DFT results

When Si: silicon with 1 B added and 3 Si removed, in charge state −1, structure 0568e3 is calculated with PBEsol, the ΔE vs. initial structure is -0.85 eV.